{"compound": "AuI", "space_group": "C2/m", "system": "sheet, 2 layers", "method": "HSE06+D3(BJ)", "E_vac − E_VBM [eV]": 5.4}
{"compound": "(11-20)-oriented hexagonal Ba2Zn2SiSn surface", "space_group": "P-6m2", "system": "film thickness 9.0 Å", "method": "DFT-HSE06", "E_vac − E_VBM [eV]": 3.3}